Simulation summary

r2SCAN gives OsCs2F6 [P-3m1, No. 164] a number of electrons in occupied 5p states per Cs atom of 6.0, a centroid of the occupied Cs 5p PDOS (E_VBM = 0) of -8.04 eV, a number of electrons in occupied 5d states per Os atom of 5.4, a centroid of the occupied Os 5d PDOS (E_VBM = 0) of -3.97 eV, a number of electrons in occupied 2p states per F atom of 5.6 and a centroid of the occupied F 2p PDOS (E_VBM = 0) of -5.52 eV.
r2SCAN gives ZrYLa2P4 [P2/m, No. 10] a number of electrons in occupied 5d states per La atom of 2.1, a number of electrons in occupied 4f states per La atom of 0.2, a mean energy of the filled lanthanum 4f states measured from the Fermi level of -2.08 eV, a number of electrons in occupied 4d states per Y atom of 2.0, a number of electrons in occupied 4d states per Zr atom of 2.7 and a number of electrons in occupied 3p states per P atom of 3.9.
r2SCAN predicts that Ca3P2O8 [Amm2, No. 38] has a number of electrons in occupied 3p states per P atom of 1.1, a centroid of the occupied P 3p PDOS (E_VBM = 0) of -5.02 eV, a number of electrons in occupied 2p states per O atom of 5.2 and a centroid of the occupied O 2p PDOS (E_VBM = 0) of -2.78 eV.
r2SCAN+rVV10 gives Bi3CmS6 [P21/m, No. 11] a number of electrons in occupied 6s states per Bi atom of 1.9, a centroid of the occupied Bi 6s PDOS (E_VBM = 0) of -10.08 eV, a number of electrons in occupied 6p states per Bi atom of 2.2, an occupation number n_6d per Cm atom of 1.9, an occupation number n_5f per Cm atom of 7.1 and an occupied Cm 5f band center relative to the VBM of -2.64 eV.